{"formula": "SrGaF5", "sg": "C2/c", "case": "point defect O_F (site 3 of 3), 1 in 20", "xc": "r²SCAN", "total magnetic moment per cell [Bohr magnetons]": 1, "largest on-site spin moment [Bohr magnetons]": 0.832}
{"formula": "Ti2WCo3Ge3", "sg": "Amm2", "case": "(010) surface plane, 15.7 Å film", "xc": "GGA-PBEsol", "work function φ [eV]": 4.0}
{"formula": "SrMgAgAuZn", "sg": "C2", "xc": "optB88-vdW", "remark": "doubtful: it includes the strain energy of another functional's geometry", "alloy formation enthalpy from the Imm2 parent compounds SrMgAg2Zn and SrMgAu2Zn [meV atom⁻¹]": -23.32}
{"formula": "Ag5Se4", "sg": "I4/m", "case": "(101) surface, 11.8 Å film", "xc": "GGA-PBEsol", "remark": "doubtful: the cells may differ in a second way, such as a distortion that only some of them made, so their differences needn't come from the stated change", "work function φ [eV]": 5.3}
{"formula": "MgTi2Rh3", "sg": "P4/mmm", "case": "neutral Rh vacancy (next to 4 Mg, 6 Rh and 4 Ti), 24-atom cell", "xc": "r2SCAN+rVV10", "electronic density of states near the Fermi level (within about 0.4 eV) [states/eV per atom]": 0.718}
{"formula": "VAl5", "sg": "P6322", "xc": "HSE", "remark": "doubtful: it includes the strain energy of another functional's geometry", "ΔH_f [eV per atom]": -0.2}
{"formula": "MnPdP", "sg": "P4/nmm", "case": "(100) surface plane, 3.6 Å film", "xc": "PBEsol+SOC", "remark": "doubtful: it includes the strain energy of another functional's geometry", "surface energy [J/m^2]": 1.7}
{"formula": "Sn5Ge3Si4", "sg": "P1", "case": "neutral Si vacancy (next to 2 Si and 2 Sn), 24-atom cell", "xc": "LDA", "calculated energy separation between the highest filled and lowest empty states [eV]": 0.000}